| crystal | symmetry | case | method | average volume per atom [Å3/atom] |
|---|---|---|---|---|
| Sr₂LiNa₃O₄ | Cm | biaxial ε_∥ = -1%, (100) plane | r2SCAN | 14 |
| Tl₂MgS₄ | R3̄m | - | rVV10 | 26 |
| NbNi2 | C2/m | - | PBEsol | 13 |
| SnP2 | Pa-3 | - | PET-OMAD-S (machine-learned potential) | 21 |
| Bi₂ScNaO₆ | R3 | - | BLYP | 15 |
| Al₃Ag | Cmcm | - | r2SCAN | 16 |
| MnBaSO | P2₁/m | - | r2SCAN | 20 |
| Be₂SiGeP₃Sb | P1 | - | PBEsol+SOC | 19 |